Computed values

1. BaB<sub>12</sub>H<sub>12</sub> in P31c, neutral vacant H site (Va<sub>H</sub>), 6c site (0.09, 0.42, 0.82), under H-rich conditions: DFT (r2SCAN) defect formation energy 2.08 eV
2. Cu<sub>2</sub>Al<sub>2</sub>Te<sub>3</sub>Se in C2, neutral vacant Te site (Va<sub>Te</sub>), 4c site (0.25, 0.74, 0.76), under Te-rich conditions: r2SCAN+rVV10 defect formation energy 3.03 eV